Computed values

Crystal	System	Functional	Remark	Result
H/Si(111) at a coverage of one H on every top-layer Si atom	etch step (*Si)3SiH + NF2(g) → (*Si)3Si• + NHF2(g) (NF2• taking H), 1.15 nm² cell	r²SCAN+rVV10	its k-points omit Γ, so the gap may be too wide	vacuum-aligned HOMO level of the starting slab -5.05 eV; energy of the lowest unoccupied state of the initial slab, referenced to vacuum -3.62 eV; position of the slab's highest occupied electronic level after the step and loss of any gaseous product (vacuum level set to zero) -5.06 eV
H/Ge(110) at a coverage of one H on every top-layer Ge atom	etch step (*Ge)(*GeH)2GeH + HCl(g) → (*GeH)2GeHCl + *GeH (HCl breaking the Ge-Ge back bond), 1.36 nm² cell	r²SCAN+rVV10	its k-points omit Γ, so the gap may be too wide	vacuum-aligned HOMO level of the starting slab -4.97 eV; energy of the lowest unoccupied state of the initial slab, referenced to vacuum -2.84 eV
single-silanol-terminated (101) surface of α-cristobalite SiO2 with a hydroxyl density of 4.9 nm⁻²	etch step (*NH)2(*O)SiF + HF(g) + H2O(g) → (*NH)2SiF2 + *OH + H2O(g) (HF breaking the Si-O back bond, with H2O as the proton's relay; NH in place of two of the site's O neighbours), 1.63 nm² cell	r²SCAN+rVV10	-	vacuum-aligned HOMO level of the starting slab -7.33 eV; energy of the lowest unoccupied state of the initial slab, referenced to vacuum -1.48 eV; position of the slab's highest occupied electronic level after the step and loss of any gaseous product (vacuum level set to zero) -7.37 eV; lowest unoccupied eigenvalue of the reacted slab, referenced to the vacuum level, with no gas-phase products present -1.50 eV
(2×1)-reconstructed diamond(100) surface, each dimer carbon bonded to a single H	etch step (*C)2(*CH)CH + HF(g) → (*C)2CHF + *CH2 (HF breaking the C-C dimer bond), 1.01 nm² cell	r²SCAN+rVV10	its k-points omit Γ, so the gap may be too wide	vacuum-aligned HOMO level of the starting slab -4.66 eV; energy of the lowest unoccupied state of the initial slab, referenced to vacuum -0.31 eV
hydroxylated monoclinic HfO2(-111), with 2.3 terminal OH and 2.3 bridging OH per nm²	reaction O-H* + O-WF5* → (O)2WF4* + HF (later ligand exchange; following O-H* + WF6 → O-WF5* + HF; the grafted W is bonded to two O of the surface), 1.31 nm² cell	r²SCAN+rVV10	-	vacuum-referenced highest occupied level of the unreacted slab -7.81 eV; E_LUMO of the slab vs. vacuum (before the step) -4.00 eV; change in outward dipole moment per cell from the initial surface to the transition state 0.12 e Å
amorphous InGaZnO4 with 6.9 OH per nm²	reaction O-ZnCl* + H2O → O-Zn(OH)* + HCl (co-reactant's ligand exchange; following O-H* + ZnCl2 → O-ZnCl* + HCl; the grafted Zn is bonded to one O and one OH of the surface), 1.16 nm² cell	r²SCAN+rVV10	one patch of a glass that a learned potential made	vacuum-referenced highest occupied level of the unreacted slab -6.32 eV; E_LUMO of the slab vs. vacuum (before the step) -4.49 eV; top of the slab's occupied states referenced to vacuum after the step once any gaseous product has left -5.88 eV; lowest unoccupied eigenvalue of the final-state slab (E_vac = 0, any gas-phase product removed) -4.02 eV
F-terminated Si0.5Ge0.5(100)-(2×1) with one F per dimer atom	etch step H(g) → H (on the site's neighbour Si), with the surface's Si-Si parted (the first reaction of H• near the Ge-Si back bond of (*Ge)(*Si)(*SiF)GeF), near the site: one Si that starts bonded to Si at 2.34, Si at 2.37, Si at 2.37 and Ge at 2.40 Å, 1.22 nm² cell	r²SCAN+rVV10	its k-points omit Γ, so the gap may be too wide; one random arrangement of the alloy	vacuum-aligned HOMO level of the starting slab -7.05 eV; energy of the lowest unoccupied state of the initial slab, referenced to vacuum -5.64 eV
pristine (010) facet of β-phase Ga2O3	etch step *Ga + *OH + HCl(g) → *Ga-Cl + H2O(g) (HCl turning OH into H2O; once the site has reacted with 1 HCl), 1.37 nm² cell	r²SCAN+rVV10	the surface is metastable, as it has a lower form	vacuum-aligned HOMO level of the starting slab -6.59 eV; energy of the lowest unoccupied state of the initial slab, referenced to vacuum -4.73 eV; change in outward dipole moment per cell from the initial surface to the transition state -0.05 e Å
fluorinated bixbyite Y2O3(111), with 9.3 F per nm²	etch step *YF3 + HF(g) → *YF3-F + H (on 1 O), where F is shared with Y (HF splitting its H-F bond), 1.94 nm² cell	r²SCAN+rVV10	one edge is a state of the slab's back; the surface has many forms, and lower ones may exist	vacuum-aligned HOMO level of the starting slab -5.62 eV; energy of the lowest unoccupied state of the initial slab, referenced to vacuum -2.05 eV
β-Si3N4(0001) with a mixed termination of 6.0 NH and 6.0 F per nm²	etch step (*N)2(*NH)SiF + HF(g) + NH3(g) → (*N)(*NH)SiF2 + *NH + NH3(g) (HF breaking the Si-N back bond (to *N), with NH3 as the proton's relay), 1.50 nm² cell	r²SCAN+rVV10	one edge is a state of the slab's back; the product has a lower form	position of the slab's highest occupied electronic level after the step and loss of any gaseous product (vacuum level set to zero) -6.26 eV; lowest unoccupied eigenvalue of the reacted slab, referenced to the vacuum level, with no gas-phase products present -1.65 eV
hydroxylated monoclinic ZrO2(-111), with 4.5 bridging OH per nm²	reaction O-Ti(OiPr)3* + H2O → O-Ti(OH)(OiPr)2* + iPrOH (co-reactant's ligand exchange; following O-H* + Ti(OiPr)4 → O-Ti(OiPr)3* + iPrOH; the grafted Ti is bonded to two O of the surface), 1.33 nm² cell	r²SCAN+rVV10	-	vacuum-referenced highest occupied level of the unreacted slab -6.06 eV; E_LUMO of the slab vs. vacuum (before the step) -1.94 eV; change in outward dipole moment per cell from the initial surface to the transition state 0.10 e Å